Computed values

amorphous InGaZnO4 (cooled at 270 K/ps), O atom (bonded to 2 In and 2 Ga at 1.89 to 2.23 Å), defect-free, quenched sample 3 by HSE06 on r²SCAN geometries (remark: such values missed their lab check; a learned potential made the glass) => C_Q (e²qQ/h) of ¹⁷O -2.06 MHz